Simulation summary

compound & case & method & remark & C_Q (e²qQ/h) of ¹⁷O [MHz] \\
\hline
amorphous InGaZnO₄ generated with a cooling rate of 270 K/ps & O atom (bonded to 2 In, 1 Ga and 1 Zn; 3.88 Å from the defect) at an O vacancy holding one H (charge +1; as H on metal; the missing O was bonded to 2 In and 1 Zn; nearest metals Zn at 1.9 Å, In at 2.1 Å, In at 2.3 Å, Ga at 3.2 Å and Ga at 3.3 Å) & LAK on r2SCAN geometries & such values missed their lab check; a learned potential made the glass & 1.82 \\